DFT results

r2SCAN predicts that La₄Pt₂Cu₃Ag₃ (Fmm2) has a volumetric mass density of 8.853 g/cm^3, a mean nearest-neighbor separation of 2.711 Å, a lattice parameter a of 7.737 Å, a unit-cell parameter b of 8.772 Å, a c-axis lattice parameter of 16.14 Å and a mean Cu–neighbor distance (3 nearest neighbors) of 2.530 Å.

r2SCAN gives Ca4N4SeS (C2) a volumetric mass density of 3.012 g/cm^3, a mean nearest-neighbor separation of 2.005 Å, a lattice parameter a of 13.82 Å, a unit-cell parameter b of 3.990 Å, a c-axis lattice parameter of 6.808 Å and a β (conventional cell) of 106.0 degrees.

r2SCAN gives CaAgMgSi₂ (I4̄m2) a volumetric mass density of 3.827 g/cm^3, a mean nearest-neighbor separation of 2.630 Å, a lattice parameter a of 4.234 Å, a c-axis lattice parameter of 11.05 Å and an average distance from the Mg site to its 4 nearest neighbors of 2.659 Å.

r2SCAN predicts that CsTlTiF₆ (P312) has a volumetric mass density of 4.126 g/cm^3, a mean nearest-neighbor separation of 2.102 Å, a lattice parameter a of 6.453 Å and an average distance from the Ti site to its 6 nearest neighbors of 1.879 Å.

r2SCAN gives KHO (Cmc21) a volumetric mass density of 2.286 g/cm^3, a mean nearest-neighbor separation of 1.538 Å, a lattice parameter a of 3.922 Å, a unit-cell parameter b of 10.47 Å, a c-axis lattice parameter of 3.967 Å and an average distance from the K site to its 11 nearest neighbors of 2.836 Å. Experimentally, KHO (α, P21/m) has a density of 2.12 g/cm³ (298 K).

r2SCAN+D3(BJ) gives Bi₃SbSe₆ (R3m) a volumetric mass density of 7.120 g/cm^3, a mean nearest-neighbor separation of 2.876 Å, a lattice parameter a of 4.111 Å, a c-axis lattice parameter of 58.43 Å and an average distance from the Sb site to its 6 nearest neighbors of 2.906 Å.

r2SCAN predicts that Nb8Tl (Fmmm) has a volumetric mass density of 9.451 g/cm^3, a mean nearest-neighbor separation of 2.829 Å, a lattice parameter a of 4.689 Å, a unit-cell parameter b of 9.976 Å, a c-axis lattice parameter of 14.24 Å and an average distance from the Tl site to its 14 nearest neighbors of 3.084 Å.

r2SCAN+D3(BJ) gives Ir2RhP3I5Cl (Cm) a volumetric mass density of 6.957 g/cm^3, a mean nearest-neighbor separation of 2.449 Å, a lattice parameter a of 6.392 Å, a unit-cell parameter b of 11.06 Å, a c-axis lattice parameter of 8.438 Å and a β (conventional cell) of 90.12 degrees.

r2SCAN predicts that Cu₃SbTeS₃ (R3m) has a volumetric mass density of 5.215 g/cm^3, a mean nearest-neighbor separation of 2.353 Å, a lattice parameter a of 7.805 Å, a c-axis lattice parameter of 9.709 Å, a mean S–neighbor distance (4 nearest neighbors) of 2.351 Å and a mean Te–neighbor distance (4 nearest neighbors) of 2.601 Å.

PBEsol predicts that CsMgBeCl₅ (P1) has a volumetric mass density of 2.498 g/cm^3, a mean nearest-neighbor separation of 2.269 Å, a lattice parameter a of 5.620 Å, a unit-cell parameter b of 5.964 Å, a c-axis lattice parameter of 7.753 Å and a mean Be–neighbor distance (4 nearest neighbors) of 2.025 Å.

r2SCAN gives Y₂PdCdAl₄ (Amm2) a volumetric mass density of 5.311 g/cm^3, a mean nearest-neighbor separation of 2.719 Å, a lattice parameter a of 6.817 Å, a unit-cell parameter b of 4.467 Å, a c-axis lattice parameter of 10.36 Å and an average distance from the Cd site to its 9 nearest neighbors of 2.865 Å.

r2SCAN predicts that Zr₈SeS₃ (Imm2) has a volumetric mass density of 6.016 g/cm^3, a mean nearest-neighbor separation of 2.674 Å, a lattice parameter a of 3.460 Å, a unit-cell parameter b of 24.04 Å, a c-axis lattice parameter of 6.005 Å and a mean S–neighbor distance (6 nearest neighbors) of 2.668 Å.